Calculated properties

DFT-PBE gives Zn substituting for Al (9-fold site) in Al₃Ir₂Mn₃ in P-6m2, hexagonal (16.7% Zn doping) a lattice constant a of 4.259 Å, a lattice constant c of 7.823 Å, a mean distance from the doped site to its 9 nearest neighbours of 2.667 Å and a change in volume per atom of 0.680 %.
DFT-PBE predicts that Mn₂STe in R3m, rhombohedral has a net magnetic moment of 2.42 μB per atom.
DFT (LDA) gives a (11-20)-oriented slab of AlGaAs₂ (~8 Å slab cut parallel to the {110} planes of the cubic parent structure) an electron affinity of 4.38 eV.
LDA (VWN) predicts that the (10-10) surface of RuIr in P-3m1 (9.4 Å film) has a density of states within about 0.2 eV of the Fermi level of 1.321 states/eV per atom.
DFT-r2SCAN predicts that C substituting for N (next to 5 Hf and 1 V) in VHf₃N₄ in Cmmm, orthorhombic (site fraction 1/16) has a density of states within about 0.4 eV of the Fermi level of 0.220 states/eV per atom, a spin polarisation near the Fermi level of -14.74 %, a net spin moment of the cell of 7.389 μB and a largest spin moment on one atom of 1.741 μB.
PET-OMat-S (machine-learned potential) predicts that barium tungstate in I4₁/amd, tetragonal has a volume of 20.3 Å³ per atom.
PBE+D3(BJ) predicts that PbSn₃O₄ in I4mm, tetragonal has a bulk modulus of 40 GPa.
DFT-PBEsol predicts that SnGe₃ in P-4m2, tetragonal has a density of states within about 0.4 eV of the Fermi level of 0.073 states/eV per atom and an energy of mixing from Ge and Sn in the Fd-3m structure of 37.42 meV/atom.
revPBE gives a (110)-oriented slab of aluminum antimonide (~8 Å thick, outermost Sb replaced by As) a calculated band gap of 0.00 eV.
PBE+D3 predicts that the (11-20) surface plane of ZnCdS₂ in P3m1, trigonal (film 7.9 angstroms in thickness) (remark: doubtful: it includes the strain energy of another functional's geometry) has a surface energy of 0.51 J/m².
DFT-PBE gives W₄Ti in R-3m, rhombohedral a volume of 16.0 Å³ per atom.
DFT-PBE gives a neutral Ga vacancy (site 1 of 2) in a sheet of GeGa₂Te₄ (calculated in a cell of 28 atoms) (remark: doubtful) a work function of 4.21 eV.
DFT (LDA) predicts that L12 Ni₃Pt in Pm-3m, cubic (remark: doubtful: it includes the strain energy of another functional's geometry) has a formation energy of -0.01 eV per atom.
DFT (LDA) predicts that the (001) surface plane of Ir₂SbAsS₂ in P2₁, monoclinic (film 11.8 angstroms in thickness) has a calculated band gap of 0.35 eV.
PBE+D3(BJ) predicts that I substituting for Te in Pt₂S₂SeTe in Pm, monoclinic (site fraction 1/4) has a lattice constant a of 5.019 Å, a lattice constant b of 3.718 Å, a lattice constant c of 6.481 Å, a mean distance from the doped site to its 3 nearest neighbours of 2.733 Å and a change in volume per atom of 1.425 %.
DFT-PBE gives Cu₂SSe in P3m1, trigonal a density of states within about 0.4 eV of the Fermi level of 0.366 states/eV per atom.
MS2 gives the (10-10) surface of wurtzite AlN in P63mc (13.6 Å film) an electron affinity of 2.81 eV. In the lab, AlN (P63mc) shows an electron affinity of 1.9 eV.
DFT-r2SCAN predicts that the (10-10) surface plane of TiWC₂ in R-3m, rhombohedral (film 4.4 angstroms in thickness) has a calculated band gap of 0.00 eV.
DFT (LDA) predicts that a neutral Se-on-W antisite defect in MoWSe₄ in P-3m1, trigonal (calculated in a cell of 36 atoms) (remark: doubtful) has a net spin moment of the cell of 0.009 μB.
DFT-r2SCAN predicts that HfZrH4 in C2/m has a calculated band gap of 0.00 eV.
DFT (LDA) predicts that Mo₅Nb in Cmmm, orthorhombic has a density of states within about 0.2 eV of the Fermi level of 0.527 states/eV per atom.
PET-OMat-S (machine-learned potential) predicts that Co₃Ge₂S₂ in R-3m, rhombohedral has a volume of 13.9 Å³ per atom.
r2SCAN+D3(BJ) predicts that Ga₄TeSe₃ in P3m1, trigonal has a calculated widest gap near the Fermi level of 0.885 eV and a calculated gap between filled and empty levels of 0.885 eV.
DFT (LDA) predicts that ScGaO3 in R3c (remark: doubtful: it includes the strain energy of another functional's geometry) has a formation energy of -3.02 eV per atom.